Simulation summary

[PBE] Sr2HfTiO6 (space group I4/m) (remark: doubtful): CBM effective mass = 0.81 m0
[GLLB-SC] Sn2S3Se (space group Imm2), +1.2% uniaxial strain along [100]: CBM effective mass = 0.43 m0
[LDA] Zn2STe (space group P3m1): CBM effective mass = 0.11 m0
[GFN1-xTB (tight binding)] GeSi₂N₄ (space group Cc, no. 9), +1% biaxial strain parallel to (001): CBM effective mass = 0.67 m0
[PBE] RbCs₄F₃Br₂ (space group P4/mmm, no. 123): CBM effective mass = 0.45 m0
[TASK] In2GaYN4 (space group Pm), -1% uniaxial strain along [001]: CBM effective mass = 0.17 m0
[rev-vdW-DF2] Na₄Br₃Cl (space group Pm3̄m, no. 221), under 0.5 GPa pressure: CBM effective mass = 0.33 m0
[revPBE] HfZrO₄ (HZO) (space group P2₁, no. 4), -0.8% biaxial strain parallel to (100): CBM effective mass = 1.61 m0
[LDA] CdI2, sheet, +1% biaxial strain in its plane: CBM effective mass = 0.43 m0
[rev-vdW-DF2] MgZnSSe (space group P3m1), at 3 GPa: CBM effective mass = 0.18 m0
[PBE] CsRbBr2 (space group P4/mmm): CBM effective mass = 0.33 m0
[PBE] Rb2PtS2 (space group Immm), -1.2% uniaxial strain along [100]: CBM effective mass = 0.69 m0